We ran HISS on a film, in (100) orientation, of SnFr2I4 (about 12 Å thick, orientation given in the ordered crystal's axes, with chlorine in place of the outermost iodine) and found that its electron affinity χ is 2.76 eV. When a neutral boron interstitial defect in Pd12FeTi3 [No. 187] (48-atom supercell, elemental reference states) is calculated with r2SCAN+rVV10, the E_f is 0.46 eV. We ran SevenNet-0 (machine-learned potential) on Ag2F5 [No. 15] and found that its formation energy per atom is -1.03 eV atom⁻¹. When Y2MgN [No. 194] is calculated with r2SCAN+rVV10, the D(E) averaged from about 0.4 eV below to about 0.4 eV above EF is 0.823 states/eV per atom. We ran r²SCAN on Cd3SSe2 [P3m1] and found that its calculated largest spacing between adjacent energy levels near the Fermi level is 1.124 eV and its calculated gap between the highest occupied and lowest unoccupied levels is 1.124 eV. We ran r²SCAN on GaHg2CsSe4 [No. 23] and found that its mean atomic volume is 33.0 Å³/atom. We ran PET-OMat-S (machine-learned potential) on a neutral Ca-on-La antisite in Ca2LaAlN [P4/mmm] (30-atom cell, from the pure elements) and found that its E_f is 0.49 eV. When neutral antisite bromine on the yttrium sublattice in a sheet of yttrium(III) bromide (32-atom supercell) is calculated with HSEsol, the calculated largest spacing between adjacent energy levels near the Fermi level is 3.098 eV, the calculated gap between the highest occupied and lowest unoccupied levels is 0.673 eV, the total spin magnetic moment of the cell is 2 Bohr magnetons and the largest local spin magnetic moment μ_spin is 0.715 Bohr magnetons. We ran PET-MAD-S 1.6 (machine-learned potential) on the (100) surface of Ru2LaGeSi [No. 107] (t_film = 8.5 Å) and found that its surface formation energy is 1.93 J/m². We ran MS1 on In substituting for Sn (next to 3 S) in Sn2SSe [R3m] (1 in 14) (remark: doubtful: it includes the strain energy of another functional's geometry) and found that its substitutional energy is -0.06 eV. When ordered In0.875Ga0.125As [No. 3] is calculated with HSE, the calculated largest spacing between adjacent energy levels near the Fermi level is 0.449 eV and the calculated gap between the highest occupied and lowest unoccupied levels is 0.449 eV. When TaInBaO5 [No. 15] is calculated with r²SCAN, the formation energy per atom is -2.76 eV atom⁻¹. When the (110) surface of Nb2Mg2O7 [No. 12] (t_film = 5.2 Å) is calculated with GGA-PBEsol, the ionisation energy is 7.24 eV. We ran AM05 on the (100) surface of PdLa2O2 [No. 139] (t_film = 3.9 Å) and found that its electron affinity χ is 1.97 eV. We ran r²SCAN on the (010) surface of NiCoB [No. 43] (t_film = 4.6 Å) and found that its net magnetization is 0.39 μ_B/atom. We ran HSE on sulfur-site arsenic in FeLiCsS2 [No. 67] (1-in-12 replacement) (remark: doubtful: the cells may be in different spin or electronic states, so their differences needn't come from the stated change) and found that its calculated largest spacing between adjacent energy levels near the Fermi level is 1.570 eV and its calculated gap between the highest occupied and lowest unoccupied levels is 1.570 eV. We ran GGA-PBEsol on GaAl2In2P3S3 [No. 25] and found that its orientationally averaged effective hole mass (harmonic average) is 0.910 m_0, its polycrystalline shear modulus in the Voigt-Reuss-Hill approximation is 24.25 GPa, its aggregate Young's modulus Y (VRH) is 62.05 GPa, its frequency of the highest optical mode at Γ in the computed cell is 442.1 cm⁻¹, its alloy formation enthalpy from the Pmm2 parent compounds In2Ga3P3S3 and In2Al3P3S3 is -7.597 meV atom⁻¹ and its Poisson's ratio (Voigt–Reuss–Hill average) is 0.280. When SrCuBi [R3m] is calculated with r²SCAN, the cell parameter a is 4.615 Å, the c lattice constant is 27.83 Å, the calculated density is 6.989 g/cm3, the mean nearest-neighbour distance is 2.820 Å and the minimum atomic pair distance r_min is 2.667 Å. We ran r²SCAN on the (100) surface of uranium dibismuthide [No. 129] (t_film = 4.4 Å) (remark: not the ground state) and found that its D(E) averaged from about 0.2 eV below to about 0.2 eV above EF is 0.665 states/eV per atom, its electron spin polarization in an energy window around EF is 17.68 % and its largest local spin magnetic moment μ_spin is 2.446 Bohr magnetons. When a neutral cesium-site vacancy (next to 6 Bi, 2 Cs and 6 Rb) in Bi2AuRb2Cs3 [No. 166] (32-atom supercell) is calculated with WC (remark: doubtful: the moment doesn't fit the electron count, so bands are partly filled on this k-mesh), the total spin magnetic moment of the cell is 0.787 Bohr magnetons and the largest local spin magnetic moment μ_spin is 0.106 Bohr magnetons. We ran HSE on Al substituting for Sn (site 3 of 4) in HfSn4S3Se7 [P3m1] (1 in 12) and found that its calculated largest spacing between adjacent energy levels near the Fermi level is 1.072 eV and its calculated gap between the highest occupied and lowest unoccupied levels is 0.000 eV. We ran r²SCAN on aluminum-site titanium in AlGa3P3Sb [No. 38] (1-in-4 replacement) and found that its substitutional energy is 0.80 eV. When the (11-20) surface of ordered Sc0.4In0.6N [No. 160] (t_film = 3.5 Å) is calculated with r2SCAN+D3(BJ)-ATM+SOC, the electron affinity χ is 2.93 eV. When AlGaIn2PAs3 [No. 42] is calculated with PET-OMat-S (machine-learned potential), the mean atomic volume is 25.7 Å³/atom. We ran MACE-MPA-0 (machine-learned potential) on the (010) surface of hafnium germanate [No. 65] (t_film = 6.6 Å) and found that its surface formation energy is 0.81 J/m². We ran GGA-PBEsol on Ti4Hf4C5 [No. 160] and found that its D(E) averaged from about 0.4 eV below to about 0.4 eV above EF is 0.468 states/eV per atom. We ran rMS-RPBEl on the (100) surface of LiNaTe [No. 129] (t_film = 13.4 Å) and found that its ionisation energy is 4.54 eV. We ran mBEEF on scandium-site tantalum in Cu4Ni2Sc [No. 139] (1-in-4 replacement) (remark: doubtful: it includes the strain energy of another functional's geometry) and found that its substitutional energy is 2.12 eV. When tungsten-site lanthanum in Al5W [No. 182] (1-in-8 replacement) is calculated with r²SCAN, the cell parameter a is 4.922 Å, the c lattice constant is 8.973 Å, the ⟨dNN⟩ (dopant site, 12-fold coordination) is 2.955 Å and the change in average atomic volume is 3.828 %. We ran GGA-PBEsol on the (100) surface of Sn2ZnPdSr [No. 129] (t_film = 4.5 Å) and found that its D(E) averaged from about 0.2 eV below to about 0.2 eV above EF is 0.582 states/eV per atom. We ran GGA-PBEsol on the (110) surface of Ta2Ba2O7 [No. 12] (t_film = 6.2 Å) and found that its ionisation energy is 6.05 eV. We ran GGA-PBEsol on a neutral indium-site vacancy (site 2 of 2) in In2Sc3Y3N8 [No. 10] (32-atom supercell, elemental reference states) and found that its E_f is 5.70 eV.